First-principles data

HSE06-D3(BJ)//r2SCAN+rVV10 with a ωB97M-V cluster correction run on low-cristobalite SiO2(101) carrying 4.9 single (Q³) SiOH groups per 100 Å², reaction Ge-O-H* + TiCl4 → Ge-O-TiCl3* + HCl (next cycle's ligand exchange; following O-H* + GeCl4 → O-GeCl3* + HCl and then O-GeCl3* + H2O → O-GeCl2(OH)* + HCl and then O-GeCl2(OH)* + H2O → O-GeCl(OH)2* + HCl and then O-GeCl(OH)2* + H2O → O-Ge(OH)3* + HCl; the grafted Ge is bonded to one O of the surface), computational cell spanning 1.63 nm^2 (remark: not checked against measurements) finished: adsorption energy E_ads of the reactant (negative = exothermic) = -0.90 eV, reaction energy with reactants and products at infinite separation = -0.41 eV, ΔE (separated reactants → adsorbed products, before desorption) = -0.92 eV, E_des of the gas-phase product = 0.51 eV
r2SCAN+rVV10 run on β-phase Si3N4(0001) with 6.0 Si-H and 6.0 NH per square nanometre, etch step (*N)2(*NH)SiH + HF(g) → (*N)2SiHF···*NH2 (HF adding across the Si-N back bond (to *NH)), lateral cell size: 1.50 nm² (remark: not checked against measurements) finished: adsorption energy E_ads before reaction (negative = exothermic) = -0.52 eV, E_rxn (product minus isolated reactants) = -0.01 eV
r2SCAN+rVV10 run on hydroxylated w-ZnO(10-10) (3.0 terminal OH, 3.0 bridging OH and 3.0 H2O per nm²), reaction O-H* + Ta(NMe2)5 → O-Ta(NMe2)4* + HNMe2 (first ligand exchange), 1.34 nm² simulation cell (remark: not checked against measurements) finished: E_ads before reaction (negative = bound) = -1.10 eV, energy of the separated products relative to the separated reactants = -0.43 eV, energy change from the separated reactants to the separated products, at the energetically preferred site found = -1.55 eV, reaction energy ΔE, separated reactants → adsorbed products (before desorption) = -1.38 eV, desorption energy of the gas-phase product = 0.95 eV
r2SCAN+rVV10 run on (10-10) face of AlN with all outermost Al singly NH2-terminated and all outermost N singly H-terminated, reaction N-H* + Ti(OiPr)4 → N-Ti(OiPr)3* + iPrOH (first ligand exchange), computational cell spanning 0.93 nm^2 (remark: not checked against measurements) finished: adsorption energy E_ads of the reactant (negative = exothermic) = -1.19 eV, reaction energy with reactants and products at infinite separation = -0.05 eV, E_rxn at the preferred site among those considered (non-interacting reactants to non-interacting products) = -0.29 eV, ΔE (separated reactants → adsorbed products, before desorption) = -0.66 eV, E_des of the gas-phase product = 0.61 eV
r2SCAN+rVV10 run on clean Ge(111)-(2×2) with adatoms, reaction B(CH3)3(g) → B(CH3)2* + CH3* (dissociative adsorption; B(CH3)2 goes to the Ge rest atom and CH3 to the Ge adatom) at an adatom and the nearest rest atom (bare Ge and bare Ge), 1.66 nm² simulation cell (remark: not checked against measurements) finished: E_ads before reaction (negative = bound) = -0.45 eV, energy change on going from the separated reactants to the product = -0.63 eV, energy of reaction from isolated reactants to product, at the best site identified = -0.91 eV
HSE06-D3(BJ)//r2SCAN+rVV10 run on surface-fluorinated α-Al2O3(0001), 15.3 F nm⁻², ligand transfer F* + AlH(CH3)2 → H* + AlF(CH3)2, which hands H to a top Al atom (originally bonded to 3 O and 3 F), in-plane supercell area: 1.37 nm2 (remark: not checked against measurements) finished: E_ads before reaction (negative = bound) = -0.46 eV, ΔE (separated reactants → separated products) = 0.14 eV, reaction energy before product desorption, relative to the separated reactants = -0.31 eV, desorption energy of the volatile product = 0.46 eV
HSE06-D3(BJ)//r2SCAN+rVV10 with a CCSD(T) cluster correction run on (111) surface of silicon with every outermost atom terminated by a single hydrogen atom, etch step (*Si)GeH2Cl + H2O(g) → *SiH + GeH2Cl(OH)(g) (H2O breaking the last Ge-Si back bond), lateral cell size: 1.15 nm² (remark: not checked against measurements) finished: adsorption energy E_ads before reaction (negative = exothermic) = -0.21 eV, ΔE_rxn with reactants and products at infinite separation = 0.36 eV, energy of the adsorbed products relative to the separated reactants = 0.11 eV, desorption energy E_des of the volatile product = 0.25 eV
r2SCAN+rVV10 run on clean (2×2)-reconstructed InN(000-1) with indium adatoms, reaction GaCl3(g) → GaCl2* + Cl* (dissociative adsorption; GaCl2 goes to the In adatom and Cl to the N rest atom) at an adatom and the nearest rest atom (bare In and bare N), 1.30 nm² simulation cell (remark: not checked against measurements) finished: E_ads before reaction (negative = bound) = -4.32 eV, energy change on going from the separated reactants to the product = -1.05 eV
r2SCAN+rVV10 run on fluorinated bixbyite Y2O3(111), with 9.3 F per nm², etch step *YF3 + HF(g) → *YF3-F + H (on 1 O), where F is shared with Y (HF splitting its H-F bond), lateral cell size: 1.94 nm² (remark: not checked against measurements; the surface has many forms, and lower ones may exist) finished: adsorption energy E_ads before reaction (negative = exothermic) = -0.88 eV, E_rxn (product minus isolated reactants) = -0.10 eV
RPBE//r2SCAN+rVV10 run on clean (101) face of anatase-phase TiO2, etch step CF3I(g) → CF3 (on 1 O and 1 Ti) + I (on 1 Ti) (CF3I breaking its C-I bond), lateral cell size: 1.16 nm² (remark: not checked against measurements) finished: adsorption energy E_ads before reaction (negative = exothermic) = 0.24 eV, E_rxn (product minus isolated reactants) = -0.05 eV
RPBE//r2SCAN+rVV10 run on TiN(111) terminated by a full NH layer at the next N lattice sites, reaction N-TiBr3* + NH3 → N-TiBr2(NH2)* + HBr (co-reactant's ligand exchange; following N-H* + TiBr4 → N-TiBr3* + HBr; the grafted Ti is bonded to one N and two NH of the surface), 0.93 nm² simulation cell (remark: not checked against measurements) finished: E_ads before reaction (negative = bound) = -0.31 eV, energy of the separated products relative to the separated reactants = 0.89 eV, energy change from the separated reactants to the separated products, at the energetically preferred site found = 0.90 eV, reaction energy ΔE, separated reactants → adsorbed products (before desorption) = 1.14 eV, desorption energy of the gas-phase product = -0.24 eV
ωB97M-V//r2SCAN+rVV10 run on 4H-SiC(11-20), bare, etch step CHF3(g) → CF2 (on 1 C and 1 Si) + F (on 1 Si) + H (on 1 C) (CHF3 breaking its C-F bond), in-plane supercell area: 1.07 nm2 (remark: not checked against measurements) finished: E_ads before reaction (negative = bound) = -0.50 eV, energy change from the separated reactants to the product = -3.19 eV